Computed values

According to transition-state theory on rev-vdW-DF2//r2SCAN+rVV10, the reaction O-H* + Ru(chd)(CO)3 → O-Ru(CO)3(chd·H)* (Ru(chd)(CO)3 = tricarbonyl(1,3-cyclohexadiene)ruthenium) at a full inhibitor layer of butylphosphonic acid (bound by BuPO3H2 + OH* → PC4H10O3* + H2O; 3.4 per nm²) on amorphous SiO$_2$ with 4.1×10¹⁴ OH/cm² (10 Pa gas pressure, 1.45 nm² cell) (remark: not checked against measurements; from a constrained structure, not a true saddle; one patch of a glass that a learned potential made; the slab has a lower form; with estimated vibrations) has a log10 of the rate constant from the adsorbed state in s⁻¹ at 250 °C of -37.7.